Computed values

When ruthenium substituting for silicon (Ru_Si) in 3C-SiC in F4̄3m (3C polytype, q = +1, S = 1/2, ≈D2d) is calculated with PBEsol on HSE06 geometries, the total spin population on the C atoms is 0.28 electrons, the total spin population on the Ru atoms is 0.55 electrons and the total spin population on the Si atoms is 0.17 electrons.